Within MS2, BeCdGe₂P₄ [I4̄, no. 82] (remark: doubtful: it includes the strain energy of another functional's geometry) is found to have a formation energy referenced to the I4̄2d phases of CdGeP₂ and BeGeP₂ of 43.76 meV/atom.